First-principles data

Q: What does HISS give for a Ga dangling bond (backed by three N) with added Br near the interface of Si3N4 on the polar faces of GaN (0.6 Å into the GaN from interface 1, the Ga face, (0001), of GaN against Si3N4) (remark: one site in one model; shallow levels aren't counted; a lower structure may be missing; the passivant also bonds to other atoms; the carrier is trapped on other atoms nearby)?
A: The stable charge with the Fermi level at the VBM of GaN is 1 e and the stable charge with the Fermi level at the CBM of GaN is 0.00 e.

Q: What does HISS give for interstitial hydrogen close to the interface between Al₂SiO₅ and GaN(0001) (1.8 Å from interface 1 on the GaN side, Ga-polar GaN(0001)/Al₂SiO₅, bound to 1 N in the +1 charge state and 1 Ga in the -1 state) (remark: one site in one model; shallow levels aren't counted; its depth differs with its charge)?
A: The stable charge with the Fermi level at the VBM of GaN is 1 e and the stable charge with the Fermi level at the CBM of GaN is -1 e.